DFT results

With DFT-PBEsol, we obtain for a (10-10) slab of MnIr3Al2 (space group P-3m1) (film thickness 7.3 Å) a density of states within about 0.2 eV of the Fermi level of 0.723 states/eV per atom, a spin polarisation near the Fermi level of 14.03 % and a largest spin moment on one atom of 3.089 μB.
Calculations on a (110) slab of TiVO4 (space group C2221) (film thickness 13.8 Å) with DFT-PBEsol yield a density of states within about 0.2 eV of the Fermi level of 0.278 states/eV per atom, a spin polarisation near the Fermi level of 75.28 % and a largest spin moment on one atom of 1.027 μB.
Calculations on a (010)-oriented film of MnIr5 (approx. thickness 11 Å, Pt instead of the outermost Ir) with DFT-PBEsol yield a density of states within about 0.2 eV of the Fermi level of 0.937 states/eV per atom, a spin polarisation near the Fermi level of 34.74 % and a largest spin moment on one atom of 2.933 μB.
With TASK, we obtain for a (101) slab of tungsten digermanide (space group I4/mmm) (film thickness 9.2 Å) a density of states within about 0.2 eV of the Fermi level of 0.361 states/eV per atom.
Calculations on the (100) surface of HfMn2P2 (space group I4/mmm) (5.7 Å film) with r²SCAN+rVV10 yield a density of states within about 0.2 eV of the Fermi level of 0.497 states/eV per atom, a spin polarisation near the Fermi level of -30.95 % and a largest spin moment on one atom of 3.441 μB.
With DFT-PBEsol, we obtain for the (100) surface of Y4N3 (space group I4/mmm) (7.3 Å film) a density of states within about 0.2 eV of the Fermi level of 0.420 states/eV per atom.
Calculations on a (100) slab of Ag2Zn8Ga (space group C2/m) (film thickness 13.4 Å) with DFT-PBEsol yield a density of states within about 0.2 eV of the Fermi level of 0.309 states/eV per atom.
Calculations on a (001)-oriented film of Au3Cu2 (approximately 13 Å in thickness, {111}-oriented in the parent tetragonal frame, zinc in place of the outermost gold) with DFT-r2SCAN yield a density of states within about 0.2 eV of the Fermi level of 0.265 states/eV per atom.
Calculations on a (110) slab of Co2ZnSi (space group Fm-3m) (film thickness 5.9 Å) with DFT-PBEsol yield a density of states within about 0.2 eV of the Fermi level of 0.891 states/eV per atom.
With DFT-PBEsol, we obtain for Ni2AuIn2 (space group P4/mbm) a density of states within about 0.2 eV of the Fermi level of 0.515 states/eV per atom.
Calculations on a (100) slab of SrRhGe3 (space group I4mm) (film thickness 8.8 Å) with DFT-PBEsol yield a density of states within about 0.2 eV of the Fermi level of 0.573 states/eV per atom.
With DFT-HSE06, we obtain for Zr3TiAs4 (space group P3m1) a density of states within about 0.2 eV of the Fermi level of 0.277 states/eV per atom.
Calculations on the (11-20) surface of IrO3 (space group R-3c) (9.6 Å film) with r²SCAN+D3(BJ)-ATM yield a density of states within about 0.2 eV of the Fermi level of 0.512 states/eV per atom.
Calculations on a (11-20) slab of Nb4SnC2S (space group P-6m2) (film thickness 8.1 Å) with DFT-PBEsol yield a density of states within about 0.2 eV of the Fermi level of 0.686 states/eV per atom.
Calculations on a (11-20)-oriented film of SrRh2Zn (approximately 11 Å thick, indexed in the ordered unit cell, with Co on the outermost Rh sites) with HISS yield a density of states within about 0.2 eV of the Fermi level of 0.269 states/eV per atom, a spin polarisation near the Fermi level of -7.09 % and a largest spin moment on one atom of 1.935 μB.
Calculations on Y2Sc2Ge2N (space group I4/mmm) with DFT (LDA) yield a density of states within about 0.2 eV of the Fermi level of 0.821 states/eV per atom.
With TM, we obtain for a (11-20) slab of Mg2InN (space group R-3m) (film thickness 4.8 Å) a density of states within about 0.2 eV of the Fermi level of 0.339 states/eV per atom.
With DFT-PBEsol, we obtain for the (100) surface of FePtCu2 (space group I-4m2) (5.5 Å film) a density of states within about 0.2 eV of the Fermi level of 0.871 states/eV per atom, a spin polarisation near the Fermi level of -65.07 % and a largest spin moment on one atom of 3.136 μB.
Calculations on LaY2In3 (space group P4/mmm) with DFT-PBEsol yield a density of states within about 0.2 eV of the Fermi level of 0.523 states/eV per atom, a shear modulus (Hill average) of 26.47 GPa, a Young's modulus (Hill average) of 69.41 GPa, an elastic constant C11 of 73.08 GPa, an elastic constant C12 of 54.72 GPa and an elastic constant C13 of 54.33 GPa.
With DFT-HSE06, we obtain for a (10-10) film of MgRh2 (about 13 Å thick) a density of states within about 0.2 eV of the Fermi level of 0.478 states/eV per atom.
Calculations on TaSiP (space group P4/nmm) with r²SCAN+SOC yield a density of states within about 0.2 eV of the Fermi level of 0.220 states/eV per atom.
With DFT-r2SCAN, we obtain for a (101)-oriented film of MgSc4Ag (approx. thickness 13 Å, Zr instead of the outermost Sc) a density of states within about 0.2 eV of the Fermi level of 1.219 states/eV per atom.
Calculations on a (110) slab of BaPtPdAl2 (space group Cmme) (film thickness 6.7 Å) with r²SCAN+SOC (remark: doubtful) yield a density of states within about 0.2 eV of the Fermi level of 0.473 states/eV per atom.
Calculations on AuAsTe (space group P-1) with DFT-HSE06 yield a density of states within about 0.2 eV of the Fermi level of 0.267 states/eV per atom.
With DFT-r2SCAN, we obtain for RuRh8 (space group I4/mmm) a density of states within about 0.2 eV of the Fermi level of 1.067 states/eV per atom.
With DFT (LDA), we obtain for a (10-10)-oriented film of Sr2CaAg6 (~7 Å thick ({11-20} of the parent hexagonal lattice)) (remark: doubtful: the k-mesh, or the interpolation on it, may be too coarse) a density of states within about 0.2 eV of the Fermi level of 0.337 states/eV per atom.
Calculations on SrCd2Ge2 (space group I4/mmm) with DFT (LDA) yield a density of states within about 0.2 eV of the Fermi level of 0.405 states/eV per atom.
With DFT-r2SCAN, we obtain for a (100)-oriented film of TaWO4 (approximately 8 Å in thickness, {001}-oriented in the parent tetragonal frame, niobium in place of the outermost tantalum) (remark: doubtful: the cells may differ in a second way, such as a distortion that only some of them made, so their differences needn't come from the stated change) a density of states within about 0.2 eV of the Fermi level of 0.247 states/eV per atom.
With DFT-r2SCAN, we obtain for FePd8 (space group I4/mmm) a density of states within about 0.2 eV of the Fermi level of 0.785 states/eV per atom, a spin polarisation near the Fermi level of -49.90 % and a largest spin moment on one atom of 3.616 μB.
Calculations on a (100) slab of ZrIrP (space group Pnma) (film thickness 9.7 Å) with r²SCAN+SOC yield a density of states within about 0.2 eV of the Fermi level of 0.351 states/eV per atom.
With AM05, we obtain for a (11-20) slab of TiVMo2N4 (space group P3m1) (film thickness 5.6 Å) a density of states within about 0.2 eV of the Fermi level of 0.681 states/eV per atom.
Calculations on a (001) slab of CoSn4 (space group I41/acd) (film thickness 5.8 Å) with DFT-PBEsol (remark: doubtful) yield a density of states within about 0.2 eV of the Fermi level of 0.752 states/eV per atom.